With r²SCAN+rVV10 with HSE06 band edges, we obtain for tetragonal ZrO₂ (001) covered by rock-salt CdO (100) a valence offset (film less substrate) of 1.30 eV and a conduction offset (film less substrate) of -3.52 eV. With r²SCAN+rVV10 with HSE06 band edges, we obtain for orthorhombic Bi₂TeO₅ (100) covered by rock-salt LiF (100) a valence offset (film less substrate) of -2.90 eV and a conduction offset (film less substrate) of 5.86 eV. Calculations on monoclinic Te₂O₅ (001) covered by TiO₂ (101) [P4₂/mnm] with r²SCAN+rVV10 with HSE06 band edges yield a valence offset (film less substrate) of 0.301 eV and a conduction offset (film less substrate) of 0.341 eV. Calculations on cubic Ge (111) covered by α-Mg₃Sb₂ (0001) with r²SCAN+rVV10 with HSE06 band edges yield a valence offset (film less substrate) of -0.173 eV and a conduction offset (film less substrate) of -0.326 eV.